Crystal	Symmetry	Case	Method	Remark	Result
hexafluorobutadiene adsorbed on bare Ru(0001)	-	coverage 0.99 per nm², intact	r2SCAN+rVV10	-	minimum F-Ru distance between adsorbate F and surface Ru 2.24 Å; minimum C-Ru distance between adsorbate C and surface Ru 2.07 Å; largest Δd(C-F) on adsorption 0.168 Å; largest Δr(C–C) upon adsorption 0.168 Å
the gas-phase dissociative electron attachment e⁻ + RhBr(CO)3 → Rh(CO)3 + Br⁻	-	-	PBE0-D3(BJ)//ωB97X-D3(BJ)	not checked against measurements	thermochemical threshold at 0 K -0.08 eV
NH₃ on fluorinated bixbyite In₂O₃(111) (10.1 F/nm²)	-	coverage 0.56 per nm², intact	r2SCAN+rVV10	not checked against measurements; one of several forms of this termination; a bond of the surface opens	binding energy to the surface (negative if bound) -1.79 eV
tetragonal (P42/nmc) HfO2 with Zr on 25% of the cation sites, with the dopants filling adjacent cation planes in turn, normal to the polar phase's a axis	-	stress-free, Hf24Zr8O64 cell	PBEsol	the same calculation in r2SCAN+rVV10 missed its lab check; functionals disagree widely	tr(ε^S)/3 (static, relative) 76.6; lowest eigenvalue of the clamped static dielectric tensor 18.3; intermediate principal static κ at fixed strain 103.3; largest principal low-frequency dielectric constant, clamped (fixed strain) 108.1
stack of orthorhombic Hf0.5Zr0.5O2 between TiN(111) electrodes	-	interface 1	LAK	one small model of the interface; the same calculation in HSE06 failed its lab check on electron barriers	energy separation of the Fermi level above the oxide valence band maximum 4.08 eV
amorphous TiO2 with 4.1 OH per nm²	-	reaction MoCl5 → MoCl4* + Cl* at a full inhibitor layer of aniline (bound by aniline + OH* → C6H6N* + H2O; 2.7 per nm²), less one molecule per cell,, 1.46 nm² cell	HSE06-D3(BJ)//r2SCAN+rVV10	not checked against measurements; one patch of a glass that a learned potential made	TS energy relative to separated reactants -0.79 eV; E_a from the adsorbed state 1.24 eV; change in transition-state energy due to the inhibitor (inhibited − uninhibited, most favorable site on each) 0.78 eV; reaction energy to the adsorbed products, relative to the separated reactants -1.62 eV
isolated system of one neutral boron atom and one neutral cadmium atom	-	lowest electronic state found, relative to the separate atoms	scalar-relativistic r2SCAN	not checked against measurements	potential energy of interaction with the atoms 0.125 Å apart 10927.7 eV; potential energy of interaction with the atoms 0.15 Å apart 7948.2 eV; potential energy of interaction with the atoms 0.2 Å apart 4703.9 eV; potential energy of interaction with the atoms 0.25 Å apart 2976.2 eV; potential energy of interaction with the atoms 0.3 Å apart 1955.9 eV; potential energy of interaction with the atoms 0.35 Å apart 1335.7 eV
2×1-reconstructed Si(100) slab with both atoms of every dimer singly H-terminated	-	F atom (bonded to Si of the surface; one of 2 alike) of reacted F2 (split into 2 × F (on Si)), coverage 0.85 per nm²	HSE06 ΔSCF on r2SCAN+rVV10 geometries	not checked against measurements; other products may be lower	F 1s CLS vs. F-bonded F in gas-phase F₂ -6.12 eV
near-interface C dangling bond (three C–Si back bonds) in polar-face 4H-SiC/SiO₂ after Cl addition	-	1.0 Å into the 4H-SiC from interface 2, the C face, (000-1), of 4H-SiC against SiO2	HSE06	one site in one model; shallow levels aren't counted; a lower structure may be missing	lowest-energy charge state throughout the 4H-SiC gap 0.00 e
gas-phase dissociative ionization e⁻ + Mg(iPr)Cl → Mg(iPr) + Cl⁺ + 2 e⁻	-	-	CCSD(T)//ωB97X-D3(BJ)	not checked against measurements	thermochemical threshold at 0 K 17.76 eV
methylated amorphous SiO₂ with 2.8 Si-CH₃/nm² and 1.4 OH/nm² (model of SiOCH)	-	reaction Si(OH)(OtBu)3 → C12H27O4Si* + H* (by O-H scission, opening one of the surface's Si-O bonds; Si(OH)(OtBu)3 = tris(tert-butoxy)(hydroxy)silane), 1.45 nm² cell	r2SCAN+rVV10	one patch of a glass that a learned potential made; the slab may have a lower form	atoms-in-molecules (AIM) charge of the reacting Si atom at the transition state 3.34 e; atoms-in-molecules (AIM) charge of the reacting H atom at the transition state 0.66 e
RuCl(CO)₃* on mixed Ru/Si-terminated RuSi(110) (CsCl structure)	-	-	rev-vdW-DF2	this method missed its lab check; some starts fell apart, so it may be short-lived	formation energy relative to Ru(s), CH₄(g), H₂O(g), HCl(g) and H₂(g) 3.49 eV
a shorted capacitor of polar (Pca21) ZrO2 (001) between VO2-ended SrVO3(001) electrodes	-	8 cation planes thick, cubic perovskite SrVO3 strained to fit the film, abrupt single-domain model, polarization counted from cubic fluorite	PBEsol with a finer k-mesh on r2SCAN+rVV10 geometries	the same calculation in r2SCAN+rVV10 missed its lab check; the electrode is strained by up to 6.3%; an electrode reconstructed; sensitive to spin; includes any change in the interface's bonding	ΔΦ_B for electrons (P away from electrode − P toward electrode) -1.08 eV
zinc-blende GeSi	-	Zn on the Si site (ZnSi), ordered model, charge -2, no free-carrier scattering, 1e20 defects/cm³	r2SCAN + T-matrix and Boltzmann transport	this method missed its lab check on dopants that give free carriers; the real, disordered material conducts heat much less well	mean inverse phonon lifetime at 0.5 THz from defect-induced force-constant changes alone 0.0081 ns⁻¹; mean inverse phonon lifetime at 1 THz from defect-induced force-constant changes alone 0.13 ns⁻¹; mean inverse phonon lifetime at 1.5 THz from defect-induced force-constant changes alone 0.81 ns⁻¹; mean inverse phonon lifetime at 2 THz from defect-induced force-constant changes alone 4.3 ns⁻¹; mean inverse phonon lifetime at 3 THz from defect-induced force-constant changes alone 74 ns⁻¹; mean inverse phonon lifetime at 4 THz from defect-induced force-constant changes alone 41 ns⁻¹
O-deficient, Ca-doped monoclinic HfO₂ (P21/c), 3.12% of cation sites holding Ca and 1.56% of O sites empty for charge neutrality	-	clamped to the polar phase's (111) plane at -2% biaxial strain, in its own lowest orientation, one quasi-random Hf31CaO63 cell	PBEsol	not checked against measurements; the monoclinic phase is strongly distorted	total energy difference with respect to the Pca2_1 ferroelectric film 7.6 meV per formula unit
the gas-phase abstraction Ru(cymene)(chd) + H → Ru(cyclo[C(CH(CH2)(CH3))CHCHC(CH3)CHCH])(chd) + H2	-	chd: 1,3-cyclohexadiene, cymene: p-cymene	transition-state theory with Eckart tunneling on ωB97M-V//ωB97X-D3(BJ)	not checked against measurements	log₁₀[k_∞(100 °C)/(cm³ molec⁻¹ s⁻¹)] -16.2; log₁₀[k_∞(200 °C)/(cm³ molec⁻¹ s⁻¹)] -15.1; log₁₀[k_∞(300 °C)/(cm³ molec⁻¹ s⁻¹)] -14.4; log₁₀[k_∞(400 °C)/(cm³ molec⁻¹ s⁻¹)] -13.8
a-InGaZnO (In:Ga:Zn = 3:2:1)	-	H atom (neighbours In at 1.94 Å (which has 5 O), Ga at 2.05 Å (5 O), In at 2.29 Å (5 O); nearest O at 2.59 and 2.61 Å) at an O vacancy holding one H (charge -1; as H on metal; the missing O was bonded to 3 In and 1 Ga; nearest metals Ga at 2.0 Å, In at 2.3 Å, In at 2.3 Å, In at 2.8 Å and Zn at 3.5 Å)	r2SCAN	such values missed their lab check, which had only other elements; a learned potential made the glass; it may ionize in a larger cell; metals trap two of the electrons, and in HSE06 such forms are almost never as stable as charge +1; includes a lasting rearrangement of the glass	²H quadrupole coupling C_Q (eQV_zz/h) 0.023 MHz; electric field gradient asymmetry parameter 0.53
the gas-phase dissociation Nb(OH)4 → Nb(OH)3 + OH	-	-	B2GP-PLYP-D3(BJ)//ωB97X-D3(BJ)	not checked against measurements; a ground state's spin is unsure	bond strength (BDE, 0 K) 4.47 eV
InGaZnO4	P2/m	interstitial Ga, Ga and Zn ordered in rows, charge +2, spin 1/2, about Cs symmetry, nucleus: O with 1 Zn at 2.04 Å and 3 In at 2.10 to 2.16 Å, 2.1 Å from the atom with the most spin, mean of 2 alike	DD-PBE0 on HSE06 geometries	this charge is never the stable one	¹⁷O A_iso -74.4 MHz; b(¹⁷O) in A∥ = a + 2b -12.7 MHz; Voronoi spin population of the atom 0.081 electrons
amorphous In-Ga-Zn oxide (In:Ga:Zn = 10:1:1)	-	O atom (bonded to 3 In at 2.07 to 2.13 Å), defect-free, quenched sample 3	r2SCAN	such values missed their lab check; a learned potential made the glass	oxygen-17 quadrupolar coupling C_Q 3.73 MHz; electric field gradient asymmetry parameter 0.83
wurtzite ZnO	-	Si on the Zn site (SiZn), charge +2, no free-carrier scattering, 1e20 defects/cm³, averaged over directions	HSE06 (partly with r2SCAN force constants) + T-matrix and Boltzmann transport	the same calculation in r2SCAN missed its lab check on dopants that give free carriers; the defect's scattering is probably a little low	decrease in the lattice contribution to the thermal conductivity at 300 K 30 %; increase in inverse thermal conductivity at 300 K 7.9 m K/kW
elementary step NH₃(ad) → NH₂(ad) + H(ad) on acac-modified Rh(111) (ligand density 1.9 nm⁻²)	-	1.57 nm² cell, acac: acetylacetonate	r2SCAN+rVV10//rev-vdW-DF2	the same calculation in rev-vdW-DF2 missed its lab check on clean surfaces' barriers; the slab's lower magnetic state isn't used	transition-state energy relative to the adsorbed reactant 1.56 eV; reverse barrier height, E_b,rev, from products at infinite separation on the surface 1.28 eV
gaseous SiCpMe	-	name: (cyclopentadienyl)(methyl)silicon	ωB97X-D3(BJ)	-	net Hirshfeld charge on the Si atom 0.15 e; q_Hirshfeld(Cp) -0.02 e; Hirshfeld charge on the CH₃ ligand -0.13 e
zinc-blende GaAs	F4̄3m	interstitial H complexed with an As vacancy defect (Hᵢ–v(As)), in its lowest form at each charge	DD-r2SCAN	-	minimum principal component of the elastic dipole tensor, charge state +2, Fermi level at the valence band maximum (positive for expansion) 4.6 eV; P_2 (principal elastic dipole components ordered P_1 ≤ P_2 ≤ P_3, positive = expansive), q = +2, E_F = E_VBM 6.1 eV; largest principal elastic dipole component, q = +2, Fermi level referenced to and set at the VBM (positive sign for lattice dilation) 6.1 eV
gaseous SnH3(tBu)	-	-	PBE0-D3(BJ)	-	molecular dipole moment 0.97 D; HOMO energy level -7.24 eV; calculated H-L gap 6.93 eV; zero-point vibrational energy 369.2 kJ/mol; standard molar entropy at 298 K 368 J/(mol K); harmonic wavenumber of the most intense infrared absorption 1917 cm^-1
3-atom Ir cluster on the bare (001) surface of tetragonal, β-Mo₂N-type W₂N	-	lowest form found, including any reaction with the surface	r2SCAN+rVV10	this method missed its lab check; it reacts with the surface, and a lower structure may well be missing; the slab's magnetism may be an artefact; the surface is metastable, as it has a lower form	energy gain per atom on clustering of isolated adatoms (positive if clustering is favorable) 0.07 eV; formation energy per atom relative to the bulk metal -0.22 eV; mean adsorption energy per atom relative to free atoms (positive = exothermic) 7.80 eV
gas-phase dissociation SiCl3(NHtBu)⁻ → SiCl2(NHtBu) + Cl⁻	-	-	ωB97M-V//ωB97X-D3(BJ)	not checked against measurements	dissociation energy D_0 1.45 eV
Si substituting for Mo at the (211) twin boundary in C11b MoSi2	-	substituting on the most compressed Mo site, one antisite atom per 0.85 nm²	r2SCAN	not checked against measurements	solute segregation energy, referenced to a substitutional site in bulk MoSi₂ (negative values favour segregation) -1.24 eV
the gas-phase protolysis MoO2Br2 + CH3OH → MoO2(CH3O)Br + HBr	-	-	ωB97X-D3(BJ)	-	distance between the newly bonded Mo and O atoms in the first product 1.84 Å; Mo-O Mayer BO (bond formed, product 1) 0.95; Hirshfeld partial charge on the Mo atom of the first product 0.91 e; length of the newly formed H–Br bond in the second product 1.42 Å; second-product Mayer bond order for the newly created H–Br bond 0.99
gaseous c-C4HF7⁺	-	doublet, rearranged, cation of: heptafluorocyclobutane	ωB97X-D3(BJ)	-	ZPE correction 1.502 eV
an isolated pair of neutral Fe and Hf atoms	-	lowest electronic state found, spin-unrestricted	scalar-relativistic LDA	unlike r2SCAN's	N↑ − N↓ at 0.3 Å separation 2
isolated system of one neutral cadmium atom and one neutral cesium atom	-	lowest electronic state found, positive if the Cs end is positive	scalar-relativistic r2SCAN	-	μ at 3.75 Å separation 1.41 D